Simulation summary

We ran RPA, on RPBE's structures on a (001)-oriented CuAu5As surface (P4/mmm) (sites: 1) (remark: relaxed again to a volume 9% larger than its try's) and found that its COOH adsorption energy (RPA) is 0.38 eV, its HCOO adsorption energy (RPA) is 0.38 eV and its random-phase approximation (RPA) relative adsorption energy ΔEad(COOH) − ΔEad(HCOO) is 0.00 eV.